First-principles data

Q: What does optB88-vdW give for WP4 (C2/c)?
A: The volume is 17 Å³/atom.

Task: estimate the PET-OMat-S (machine-learned potential) result for CsRb2Au3 (P4/mmm).
Answer: volume 38 Å³/atom